## a-SiO2 with a surface OH coverage of 4.1 per nm², reaction O-[C3H9Si]* + GaCl3 → O-GaCl2* + [C3H9Si]Cl at a full inhibitor layer of (dimethylamino)trimethylsilane (bound by SiMe3(NMe2) + H* → SiC3H9* + C2H7N; 2.8 per nm²), 1.45 nm² supercell, gas pressure 10 Pa
transition-state theory on optB88-vdW//r2SCAN+rVV10 results
remark: not checked against measurements; one patch of a glass that a learned potential made; the slab has a lower form; with estimated vibrations
log10(net TOF / s⁻¹) at 150 °C, without competing reactions: -10.7
log10(net TOF / s⁻¹) at 250 °C, without competing reactions: -8.8
log10(net TOF / s⁻¹) at 350 °C, without competing reactions: -7.6

## clean (100)-oriented TiN surface, reaction PC4H10O3* → C4H8 + PH2O3* at a full inhibitor layer of butylphosphonic acid (bound by BuPO3H2 → PC4H10O3* + ½ H2; 5.6 per nm²), 1.78 nm² supercell
transition-state theory on rev-vdW-DF2//r2SCAN+rVV10 results
remark: r2SCAN+rVV10 missed its lab check on layers' densities and losses; faster ways of decomposing weren't searched; other bonds change too; the products may lie far above their lowest places; the saddle may be that of another motion; with estimated vibrations
log10(net TOF / s⁻¹) at 150 °C, without competing reactions: -36.1
log10(net TOF / s⁻¹) at 250 °C, without competing reactions: -26.7
log10(net TOF / s⁻¹) at 350 °C, without competing reactions: -20.2
log10(net TOF / s⁻¹) at 450 °C, without competing reactions: -15.6

## a-HfO2 with a surface OH coverage of 6.7 per nm², reaction OctSH → C8H17S* + H* (by S-H scission; OctSH = 1-octanethiol), 2.39 nm² supercell, gas pressure 10 Pa
transition-state theory on ωB97M-V//r2SCAN+rVV10 results
remark: r2SCAN+rVV10 missed its lab check on sticking probabilities; one patch of a glass that a learned potential made; the product can fall back, so it assumes a further step that takes 1 s; the product is barely a minimum; with estimated vibrations
log10(net TOF / s⁻¹) at 150 °C, without competing reactions: -6.1
log10(net TOF / s⁻¹) at 250 °C, without competing reactions: -5.6
log10(net TOF / s⁻¹) at 350 °C, without competing reactions: -7.2
log10(net TOF / s⁻¹) at 450 °C, without competing reactions: -8.4

## bare copper(111), reaction [C4H7O2]* + Ru(tmm)(CO)3 → [C4H7O2]Ru(tmm)(CO)2* + CO (Ru(tmm)(CO)3 = tricarbonyl(trimethylenemethane)ruthenium) at a full inhibitor layer of butanoic acid (bound by nPrCOOH → C4H7O2* + ½ H2; 6.1 per nm²), 1.48 nm² supercell, gas pressure 10 Pa
transition-state theory on rev-vdW-DF2//r2SCAN+rVV10 results
remark: not checked against measurements; from a constrained structure, not a true saddle; the final products' energy is unknown; with estimated vibrations
log10(net TOF / s⁻¹) at 150 °C, without competing reactions: -50.6
log10(net TOF / s⁻¹) at 250 °C, without competing reactions: -41.2
log10(net TOF / s⁻¹) at 350 °C, without competing reactions: -34.7

## bare W(110), reaction Hf(MeCp)2Me2 → Hf(MeCp)Me2* + MeCp* (Hf(MeCp)2Me2 = dimethylbis(methylcyclopentadienyl)hafnium) at a full inhibitor layer of bis(dimethylamino)dimethylsilane (bound by SiMe2(NMe2)2 → SiC4H12N* + C2H6N*; 1.3 per nm²), 1.48 nm² cell, gas at 10 Pa
transition-state theory on rev-vdW-DF2//r2SCAN+rVV10 results
remark: not checked against measurements; from a constrained structure, not a true saddle; the final products' energy is unknown; the inhibitors move aside, over an unknown barrier; with estimated vibrations
log10(net TOF / s⁻¹) at 150 °C, without competing reactions: -50.7
log10(net TOF / s⁻¹) at 250 °C, without competing reactions: -41.6
log10(net TOF / s⁻¹) at 350 °C, without competing reactions: -35.4